Computed values

the ZnSe (112̄0) surface [R3m] (t_film = 10.0 Å) was studied in optB88-vdW, where its calculated band gap E_g equals 2.08 eV. Measurements on bulk ZnSe (zincblende, F-43m) find a band gap of 2.7 eV (298 K). Within hybrid DFT (HSE06), TiPt₅ [Cmmm] is found to have a calculated band gap E_g of 0.00 eV. Within hybrid DFT (HSE06), the Mg₂PtAg₃O₆ (010) surface [C2/m] (t_film = 13.8 Å) is found to have a calculated band gap E_g of 0.00 eV. the Sr₂AlGeP (010) surface [P2₁/m] (t_film = 8.5 Å) was studied in DFT (r2SCAN), where its calculated band gap E_g equals 0.45 eV. Within hybrid DFT (HSE06), the RuSbAs (100) surface [P2₁/c] (t_film = 10.8 Å) is found to have a calculated band gap E_g of 0.00 eV. the CsLiSnCl₆ (112̄0) surface [P312] (t_film = 6.5 Å) was studied in DFT (r2SCAN), where its calculated band gap E_g equals 3.51 eV. Within HSEsol, the In₄GaAsSb₄ (112̄0) surface [R3m] (t_film = 6.7 Å) is found to have a calculated band gap E_g of 0.69 eV. the Hf₄TiZn₅ (101) surface [P4/mmm] (t_film = 6.3 Å) was studied in DFT-LDA, where its calculated band gap E_g equals 0.00 eV. Sr₂OPo [P4/nmm] was studied in DFT-LDA, where its calculated band gap E_g equals 1.76 eV. the FrNa₂AsS₄ (100) surface [I4̄2m] (t_film = 10.8 Å) was studied in DFT (r2SCAN), where its calculated band gap E_g equals 2.42 eV. Within HSEsol, the (110) surface of SrAg3Ga2 [C2/m] (8.2 Å film) is found to have a calculated band gap E_g of 0.00 eV. Au₃In [Pmmn] was studied in optB88-vdW, where its calculated band gap E_g equals 0.00 eV. the Ti₄Co (100) surface [I4/m] (t_film = 7.0 Å) was studied in hybrid DFT (HSE06), where its calculated band gap E_g equals 0.00 eV. the AuInSb (110) surface [F4̄3m] (t_film = 9.4 Å) was studied in hybrid DFT (HSE06), where its calculated band gap E_g equals 0.00 eV. Within PBEsol+DMFT, antiperovskite Ti₃TlC is found to have a calculated band gap E_g of 0.00 eV. MgBeSe₂ [I4̄2d] was studied in hybrid DFT (HSE06), where its calculated band gap E_g equals 3.65 eV. Within HSE12, Au₃In₄Bi₃ [P3m1] is found to have a calculated band gap E_g of 0.00 eV. Within r²SCAN+SOC, Ta₃W₂Mo [Cmmm] is found to have a calculated band gap E_g of 0.00 eV. Within DFT-LDA, CoNi2Si3 [P4/mmm] is found to have a calculated band gap E_g of 0.00 eV. Within r²SCAN+SOC, the Ca₄Pt₃Ag (101̄0) surface [R3̄m] (t_film = 7.1 Å) is found to have a calculated band gap E_g of 0.00 eV. Within hybrid DFT (HSE06), a film, in (001) orientation, of Ir₂NiGe₄ (thickness ≈ 11 Å, indices referred to the ordered cell, Co substituted for the outermost Ir) is found to have a calculated band gap E_g of 0.00 eV. In₄AsP₃S₈Se₈ [C2] was studied in HLE16, where its calculated band gap E_g equals 1.86 eV. the InGaAl₂P₄ (100) surface [I4̄2m] (t_film = 13.9 Å) was studied in HSE12, where its calculated band gap E_g equals 2.19 eV. Within DFT (r2SCAN), the Cs₂CaCdI₆ (101̄0) surface [P3̄m1] (t_film = 21.4 Å) is found to have a calculated band gap E_g of 2.90 eV.